Task: estimate the PBEsol + Boltzmann transport result for flat, uncovered (010) face of ScSi in the CrB structure, ending in a layer of Sc atoms (cut with its top layer 0.58 Å above the next (Si) layer, primitive surface cell) (remark: the same calculation in r2SCAN missed its lab check on pure metals).
Answer: diffuseness 1 - p of electron scattering (share of drift momentum lost, 0 if specular) 0.038, added resistivity times thickness per surface of a thick film (averaged over current directions) 1.28 μΩ cm nm, added resistivity times thickness per surface of a thick film (current along [001]) 1.35 μΩ cm nm, added resistivity times thickness per surface of a thick film (current along [100]) 1.20 μΩ cm nm, diffuseness 1 - p of electron scattering (share of drift momentum lost, 0 if specular) (before relaxation) 0.034 and added resistivity times thickness per surface of a thick film (if it were fully diffuse) 33.87 μΩ cm nm

Q: What does r²SCAN-D4//PBE0-D3(BJ) give for the gas-phase reaction InMe2(NHEt) → InHMe2 + HN=CHMe (remark: not checked against measurements)?
A: The activation enthalpy at 298 K (one step) is 110.7 kJ/mol.

Q: What does ωB97X-D3(BJ) give for the gas-phase TS connecting the reactants MoOCl4 and Si(NH2)(OSiH3)3 with the products MoO(NH2)Cl3 and SiCl(OSiH3)3 (singlet path; second reactant: a molecular model of an amino group on oxide; surface modeled: silicon oxynitride)?
A: The Si-Cl distance (forming bond) is 2.31 Å and the Si-Cl Mayer bond order (forming bond) is 0.63.

Q: What does HSE06 give for the Zn-C pair (Zn_Si–C_Si) in diamond cubic silicon (space group Fd-3m) (net spin 1 μB at charge -1 and 0 μB at charge -2)?
A: The mass-weighted displacement ΔQ between the charge states (-1/-2) is 1.50 amu^½ Å and the largest displacement of an atom between the charge states (-1/-2) is 0.10 Å.

Q: What does HSE06-D3(BJ)//r²SCAN+rVV10 give for the reaction Ga(CH3)3(g) + H* → Ga(CH3)2* + CH4(g) (exchange with a surface group; the molecule's C atom bonds to the surface group's H atom, and the rest of the molecule stays on the surface) at a surface P atom on H-covered In0.5Ga0.5P(001)-2×2 (one H on each dimer, 1.28 nm² cell) (remark: not checked against measurements; one random arrangement of the alloy)?
A: The adsorption energy before reaction (negative if bound) is -1.15 eV, the reaction energy (from the separated reactants to the separated products) is -1.21 eV, the reaction energy (from the separated reactants to the adsorbed products, before desorption) is -1.43 eV and the desorption energy of the gaseous product is 0.22 eV.

Task: estimate the r²SCAN-D4//PBE0-D3(BJ) result for the gas-phase reaction SiCl3(Me-amd) → SiCl2(Me-amd) + Cl (Me-amd: N,N'-dimethylacetamidinato).
Answer: bond dissociation enthalpy at 298 K 435.5 kJ/mol

Task: estimate the r2SCAN result for a Ga atom (bonded to 5 O; 3.46 Å from the defect) at an O vacancy holding one H (charge -1; as H on metal; the missing O was bonded to 1 Ga and 3 Zn; nearest metals Ga at 1.7 Å, Zn at 1.8 Å, Zn at 2.1 Å, Ga at 3.7 Å and In at 3.7 Å) in a-InGaZnO4 at a low density of 4.75 g/cm³ (remark: such values missed their lab check; a learned potential made the glass; it may ionize in a larger cell; metals trap two of the electrons, and in HSE06 such forms are almost never as stable as charge +1).
Answer: quadrupole coupling C_Q of ⁷¹Ga -9.6 MHz and field-gradient asymmetry η 0.62

Q: What does RPBE//rev-vdW-DF2 give for the elementary step CH3N(C)CH3* + O* → CH3N(C)CH2* + OH* on Ru(0001)?
A: The activation barrier from the separately adsorbed reactants is 1.62 eV.

Q: What does PBE0-D3(BJ)//ωB97X-D3(BJ) give for the reaction TeO(OH)2(g) + e⁻ → Te(OH)2⁻(g) + O(g) (remark: not checked against measurements)?
A: The thermochemical threshold energy at 0 K is 3.01 eV.

Task: estimate the r²SCAN+rVV10 result for a free-standing (101) film of 4 cation layers cut from anatase (I41/amd) TiO2 (bare) (remark: not checked against measurements).
Answer: spacing between cation layers 1 and 2 (counted from the surface, mean of both faces) 3.511 Å and spacing between cation layers 2 and 3 (counted from the surface, mean of both faces) 3.489 Å

Task: estimate the ωB97M-V/SMD//B3LYP-D4 result for the aqueous cleavage of the Ge-O bond of GeCl(OH)2-OGeH3 (a cluster model of GeO2) by acid hydrolysis with H3O⁺ (3 further explicit waters, etchant at 1 mol/L, associative path) (remark: this method missed its lab check).
Answer: Gibbs energy barrier at 25 °C (largest rise from the reactants or any minimum reached first) 52.4 kJ/mol, log10 of the Eyring rate per bond in s⁻¹ (25 °C, 1 mol/L of etchant) 3.6 and log10 of the second-order Eyring rate constant per bond in L mol⁻¹ s⁻¹ (25 °C, dilute limit) 3.6

Task: estimate the ωB97X-D3(BJ) result for gaseous CuH2 (name: copper dihydride).
Answer: zero-point energy 0.257 eV

Q: What does RPBE on r²SCAN+rVV10 geometries give for a polar Pca2_1 HfO2(001) slab between the Nb faces of two NbN(111) electrodes shorted together (8 cation planes thick, rock-salt NbN strained to fit the film, abrupt single-domain model, polarization counted from cubic fluorite) (remark: the same calculation in r2SCAN+rVV10 missed its lab check; includes any change in the interface's bonding)?
A: The change in the electron barrier on polarization switching (pointing away from the electrode minus toward it) is -0.62 eV.

Q: What does scalar-relativistic r²SCAN give for an isolated system of one neutral sulfur atom and one neutral lutetium atom (lowest electronic state found)?
A: The highest occupied orbital energy (2 Å apart) is -4.39 eV.

Q: What does B2GP-PLYP-D3(BJ)//ωB97X-D3(BJ) give for the splitting of a free ReO2Cl2 molecule into neutral ReOCl2 and O fragments (remark: not checked against measurements)?
A: The bond dissociation energy at 0 K is 5.86 eV.

Q: What does HSE06 on r²SCAN+rVV10 geometries give for a 3-layer stack of BN in Ab Bc Ab stacking (sites lettered from the bottom, anions in capitals) (remark: not checked against measurements)?
A: The share of the conduction band minimum on layer 2 from the bottom is 64 % and the share of the conduction band minimum on layer 3 from the bottom is 18 %.

Task: estimate the PBEsol on r²SCAN geometries result for the antiphase boundary on (110) in cubic BAs (boron arsenide) (space group F-43m) (after sliding sideways from the ideal structure, under 2% tensile biaxial strain in the plane) (remark: not checked against measurements).
Answer: fault energy 248 mJ/m²

Task: estimate the ωB97M-V//r²SCAN+rVV10 result for the reaction O-Zr(NMe2)3* → O-ZrH(NMe2)2* + MeN=CH2 (β-hydride elimination; following O-H* + Zr(NMe2)4 → O-Zr(NMe2)3* + HNMe2; the grafted Zr is bonded to one O and one OH of the surface) on α-cristobalite SiO2(101) with 4.9 single silanols per nm² (1.63 nm² cell) (remark: not checked against measurements).
Answer: reaction energy (to the separated products) 2.31 eV, reaction energy (to the separated products, at the best site found) 2.29 eV, reaction energy (to the adsorbed products, before desorption) 1.26 eV and desorption energy of the gaseous product 1.06 eV

Task: estimate the ωB97M-V//ωB97X-D3(BJ) result for gaseous InF(OH)2 (name: fluorodihydroxoindium) (remark: not checked against measurements).
Answer: vertical ionization energy 11.82 eV, adiabatic ionization energy 10.68 eV, vertical electron affinity 0.60 eV, adiabatic electron affinity 1.64 eV and anion vertical detachment energy 2.83 eV

Task: estimate the CCSD(T)//PBE0-D3(BJ) result for the gas-phase reaction FeI → Fe + I (remark: a ground state's spin is unsure; a large T1 diagnostic).
Answer: bond dissociation enthalpy at 298 K 172.8 kJ/mol

Task: estimate the ωB97M-V//ωB97X-D3(BJ) result for gaseous PS2⁺ (rearranged, cation of: phosphorus disulfide).
Answer: ground-state spin multiplicity 1

Task: estimate the r²SCAN+rVV10 result for the band of the O-H stretch of OH bonded to Al (2 modes per cell) on AlN(0001), with OH on three in four of the top Al atoms and H2O on the rest (1.0 nm² cell) (remark: the slab has an unscreened polarization field; noisy force constants).
Answer: harmonic wavenumber of the band's lowest mode 3775 cm-1 and harmonic wavenumber of the band's highest mode 3796 cm-1

Task: estimate the PBEsol result for the Σ9 (111)/(-1-15)[1-10] asymmetric tilt grain boundary in CsCl-type RuAl (remark: not checked against measurements).
Answer: work of separation 4.03 J/m²

Q: What does RPBE on rescaled PBEsol geometries give for the (2 2 -1) surface of NiAl (space group Pm-3m) (unreconstructed, vicinal to (110), second lowest-energy edge termination in PBEsol at midway chemical potentials, whose least coordinated atom is Ni with 7 neighbours, with 0.5 fewer Al atoms per period than the crystal and its terraces would have) (remark: not checked against measurements)?
A: The surface energy (chemical potentials midway between the pure elements' limits) is 1.82 J/m².

Q: What does r²SCAN+rVV10 give for a Cl atom (in Cl2HHfO; bonded to Hf; accepting an H bond from O; Cl-Hf 2.43 Å) of the adsorbed product of the step O-HfCl3* + H2O → O-HfCl2(OH)* + HCl (earlier: HfCl4 binds at O-H and loses Cl as HCl) on (0001)-oriented α-Al2O3 with its surface hydroxylated to 15.3 bridging OH per nm² (coverage 0.73 per nm²) (remark: the product may have lower forms)?
A: The hydrogen-bond length from H to its acceptor (accepted from O) is 2.29 Å and the height above the adsorbate-free surface's top heavy atom is 2.8 Å.

Task: estimate the PBEsol result for Cl segregated at the Σ9 (114)[1-10] symmetric tilt grain boundary in fcc Rh (one solute atom per 1.23 nm²) (remark: only its sign in r2SCAN was checked against measurements; the fracture surfaces are metastable).
Answer: Rice-Wang change in the work of separation per solute atom (negative if embrittling) (solute left where the cleavage finds it) -2.88 eV

Q: What does PBE0-D3(BJ) give for gaseous RhHCl2 (remark: a ground state's spin is unsure)?
A: The dipole moment is 0.28 D, the HOMO energy is -7.97 eV, the calculated HOMO-LUMO gap is 2.96 eV, the zero-point energy is 22.3 kJ/mol, the standard entropy at 298 K is 316 J/(mol K) and the harmonic wavenumber of the strongest infrared band is 437 cm-1.

Task: estimate the r2SCAN result for polar orthorhombic Hf0.5Zr0.5O2 (space group Pca2₁) ((111) film at 0% biaxial strain, one quasi-random Hf16Zr16O64 cell, uniform polarization reversal with the polar and spacer layers swapping roles) (remark: not checked against measurements; another path to the same state is lower).
Answer: switching barrier 69.4 meV per formula unit

Q: What does B2GP-PLYP-D3(BJ)//ωB97X-D3(BJ) give for the gas-phase dissociative ionization e⁻ + HfOI2 → HfI2 + O⁺ + 2 e⁻ (remark: not checked against measurements)?
A: The thermochemical threshold energy at 0 K is 21.21 eV.

Task: estimate the HSE06 result for complex of one oxygen vacancy and 2 hydrogen atoms near the a-Al2O3/a-In3GaZn2O8 interface (2.6 Å into the amorphous In3GaZn2O8 from interface 1) (remark: one site in one model; the defect moves or rebonds away from this site; a lower structure may be missing; the passivant doesn't stay bonded at the defect; an unsure charge correction; not checked against measurements).
Answer: passivation reaction energy (negative if exothermic) exchanging atoms with H2 molecules (Fermi level at mid-gap of amorphous In3GaZn2O8) -3.00 eV

Task: estimate the ωB97M-V with measured sublimation enthalpies and rev-vdW-DF2's formation energy of the solid result for the reaction Sc(MeCp)3(g) + 3/2 [AlCl3]2(g) + 3 H2(g) → Al3Sc(s) + 3 cyclo[C(CH2)CHCHCHCH](g) + 9 HCl(g) (remark: this method missed its lab check).
Answer: reaction enthalpy at 298 K 16.83 eV

Task: estimate the RPBE + defect scattering theory result for Co on Al's site in Al3Nb (space group I4/mmm) (the 2b Al site, D022 structure) (remark: not checked against measurements; only the initial slope, as a whole at.% may add far less; the functionals differ widely).
Answer: residual resistivity in the dilute limit (averaged over directions) 234 μΩ cm per at.%